Calculated properties

trigonal Pd3PtTe4(10-10) (P-3m1), t_film = 3.6 Å
functional: SevenNet-0 (machine-learned potential)
surface energy: 0.25 J/m2

orthorhombic WMoSi4(100) (Cmmm), t_film = 9.1 Å
functional: r2SCAN meta-GGA
remark: doubtful: it includes the strain energy of another functional's geometry
surface energy: 2.34 J/m2

orthorhombic RuGeS(100) (Pmn2_1), t_film = 7.4 Å
functional: r2SCAN meta-GGA
remark: doubtful: it includes the strain energy of another functional's geometry
surface energy: 1.45 J/m2

cubic AlN (aluminum nitride) (Fm-3m), (001) surface plane, t_film = 6.1 Å
functional: MEAM (force field)
surface energy: 1.57 J/m2

ZnO (F-43m), (110) surface, 9.8 Å film
functional: PET-OMat-S+D3(BJ) (machine-learned potential)
surface energy: 1.22 J/m2

gamma-molybdenum monocarbide(11-20), t_film = 10.2 Å
functional: DFT-LDA
remark: doubtful: it includes the strain energy of another functional's geometry
surface energy: 3.84 J/m2

trigonal NiCuAl3(11-20) (P3m1), t_film = 6.2 Å
functional: GGA-PBE
surface energy: 1.36 J/m2

orthorhombic La4N2Se3(100) (Pnnm), t_film = 7.2 Å
functional: GGA-PBE
surface energy: 0.59 J/m2